Simulation summary

* tetragonal Ti8Fe2ZnCd (I4/mmm): SevenNet-0 (machine-learned potential) (remark: doubtful: it relaxed to a cell whose proportions differ from the given one's by over 8%) volume 15.9 Å³/atom
* monoclinic Ac4N2O3 (C2/m): r2SCAN meta-GGA volume 21.7 Å³/atom
* orthorhombic Ga3AlN2P2 (Amm2): PET-OMAD-S (machine-learned potential) volume 15.2 Å³/atom
* monoclinic BaSrSb2As2 (Pm): DFT (PBEsol) volume 29.5 Å³/atom